Crystal	Space group	Theory	Formation energy referenced to the Pm-3m phases of La4O and Y4O [meV per atom]	VRH Poisson's ratio	Longitudinal sound velocity v_l (polycrystalline) [km s⁻¹]	Polycrystalline shear wave velocity [km s⁻¹]	Debye characteristic temperature from elastic data [K]
YLa3O	No. 221	MACE-MPA-0 (machine-learned potential)	-25.03	0.259	3.933	2.244	244.8